According to a mean-field microkinetic model on optB88-vdW//rev-vdW-DF2 (worse than guessing on published processes), three-step thermal ALD of Ru (RuCp(CO)2CH3/O2/H2) on the Ru(0001) surface (doses: 10 Pa for 2 s then 100 Pa for 10 s then 100 Pa for 10 s, with 5 s purges) (remark: this model missed its lab check; the model has no sink for the precursor's carbon, so any that stays limits growth; no sign that the precursor is stable) has a highest temperature of the ALD window, scanned from 50 to 400 °C of 400 °C.